Simulation summary

dissociative attachment of a free electron to InClBr (gas phase, products InBr⁻ and Cl) | ωB97M-V//ωB97X-D3(BJ) (remark: not checked against measurements) | 0 K thermochemical threshold energy: 1.40 eV
the gas-phase ion-pair formation e⁻ + GeO(OH) → GeO⁺ + OH⁻ + e⁻ | r2SCAN-D4//ωB97X-D3(BJ) (remark: not checked against measurements) | 0 K thermochemical threshold energy: 11.08 eV
the gas-phase dissociative ionization e⁻ + GeHEt → GeH⁺ + C2H5 + 2 e⁻ | PBE0-D3(BJ)//ωB97X-D3(BJ) (remark: not checked against measurements) | 0 K thermochemical threshold energy: 10.30 eV
the gas-phase dissociative electron attachment e⁻ + AlClBr2 → AlBr2⁻ + Cl | ωB97M-V//ωB97X-D3(BJ) (remark: not checked against measurements) | 0 K thermochemical threshold energy: 2.36 eV
dissociative (e,2e) reaction of gas-phase MnBr(CO) leading to neutral Mn(CO) and the Br⁺ ion | PBE0-D3(BJ)//ωB97X-D3(BJ) (remark: not checked against measurements; a ligand is only loosely held, with no true bond) | 0 K thermochemical threshold energy: 15.66 eV
gas-phase dissociative ionization e⁻ + AlEt2Cl → AlEtCl + C2H5⁺ + 2 e⁻ | r2SCAN-D4//ωB97X-D3(BJ) (remark: not checked against measurements) | 0 K thermochemical threshold energy: 11.24 eV
gas-phase dissociative electron attachment e⁻ + RuCpEt(CO) → RuCp(CO) + C2H5⁻ | B2GP-PLYP-D3(BJ)//ωB97X-D3(BJ) (remark: not checked against measurements) | 0 K thermochemical threshold energy: 3.53 eV
gas-phase dissociative electron attachment e⁻ + Co(MeCp)H → Co(MeCp) + H⁻ | PBE0-D3(BJ)//ωB97X-D3(BJ) (remark: not checked against measurements) | 0 K thermochemical threshold energy: 2.42 eV